ordered Zr₀.₅Ti₀.₅O₂ in #18, Gaᵢ by r2SCAN, against HSE06's band edges -> defect's deepest level, from the nearer band edge 0.68 eV
Li₃PdCu₃ in #176 by r²SCAN -> bulk modulus 71 GPa
Bi₂InS₄ in #55 by r2SCAN+rVV10 -> density 6.50 g/cm³, energy above competing phases 115 meV/atom, cohesive energy 3.28 eV/atom, states at Fermi level 0.42 per eV per atom
Ba₃ZnO₄ in #167 by HSE06 -> calculated band gap 3.47 eV
Hg-1223 (Hg1223) by r²SCAN -> density 6.11 g/cm³, energy above competing phases 3 meV/atom, cohesive energy 4.61 eV/atom, states at Fermi level 0.02 per eV per atom
La₄FeSi₅O₁₈ in #6 by r²SCAN -> density 4.25 g/cm³, energy above competing phases 86 meV/atom, cohesive energy 6.52 eV/atom
Ca5Ni17Ge8 in Amm2 by r²SCAN -> bulk modulus 120 GPa
ErAlGeO5 in Pbam by r²SCAN -> density 6.92 g/cm³, energy above competing phases -12 meV/atom
Hg₈Cd₃FeTe₁₂ in #1 by r2SCAN+rVV10 -> net magnetic moment 0.00 μB per atom
Li2MnI6 in R-3 by r2SCAN+rVV10 -> calculated band gap 0.21 eV
Na₂ZrS₃ in #12 by DD-r2SCANH with spin-orbit coupling -> excess of the least direct gap over the band gap by DD-r2SCANH 0.18 eV
(202̄3)-oriented Zr₂Ni₃Si surface in #194, no spin by r²SCAN -> surface energy 2.14 J/m²
(211)-oriented GdFe₄Al₈ surface in #139 by r²SCAN -> surface energy 1.87 J/m²
AgInSiS₄ in #82 by r2SCAN, without spin-orbit coupling, over all directions -> mean electron effective mass 0.30 electron masses
CaPtIn in #62 by r2SCAN+rVV10 -> density 8.78 g/cm³, energy above competing phases -29 meV/atom, cohesive energy 4.58 eV/atom, states at Fermi level 0.42 per eV per atom
(100)-oriented ordered Mg₀.₇₅Cd₀.₂₅Te surface in #215 by r²SCAN (remark: on (100), next to Mg and Te) -> barrier to splitting gaseous H2 in r2SCAN 1.426 eV, energy of H2's fragments side by side in r2SCAN 1.28 eV, transition-state energy for splitting H2 in r2SCAN 1.43 eV
Bi3InTe6 in R3m, (10-17) surface by r2SCAN+rVV10 (remark: may be polar) -> surface energy 0.47 J/m²
GeSiTe3 in P-1 by r2SCAN+rVV10 -> density 4.65 g/cm³, energy above competing phases 5 meV/atom, cohesive energy 3.35 eV/atom
CaGd₂Te₄ in #12 by HSE06 -> calculated least direct gap 1.85 eV
Sr8Fe3N8 in C2/m, neutral N vacancy by r²SCAN -> change of the net moment by a vacancy 1.02 μB
Sr₂OTe in #129 by r²SCAN -> density 4.86 g/cm³, energy above competing phases 1 meV/atom, cohesive energy 4.68 eV/atom
Ni₆Zn₃In in #11 by PBEsol -> shear modulus 64 GPa, Young's modulus 171 GPa
Ti6CoAs2 in P-62m by r²SCAN -> shear modulus 86 GPa, Young's modulus 216 GPa
thallium antimonide in #186 by HSE06 -> calculated band gap 0.00 eV
AgPb₁₅Zr₁₆O₄₈ in #146 by r2SCANh -> formation energy -2.67 eV per atom
Ba3SrHfO6 in R-3c by HSEsol -> calculated band gap 4.97 eV
ordered Hg₀.₇₅Cd₀.₂₅Te in #215 by r2SCAN+rVV10 -> energy of the cheapest swap of two unlike atoms -0.01 eV
ScZr5N4 in C2/m, (11-2) surface by r²SCAN -> work function 3.15 eV
Sc₅Ru in #12 by r²SCAN -> largest atomic moment 0.60 μB, magnetisation 0.00 T, size of the spin polarisation at Fermi level 0.00 %, lead of parallel spins over the best other order -18 meV per magnetic atom
NaAgCl₄ in #14 by DD-RSH-CAM with spin-orbit coupling -> calculated band gap 2.68 eV
cubic Laves phase LaIr₂, neutral v_Ir by r²SCAN -> change of the net moment by a vacancy 0.00 μB
LuYO₂(O₂) in #8 by r2SCAN+rVV10 -> formation energy -3.27 eV per atom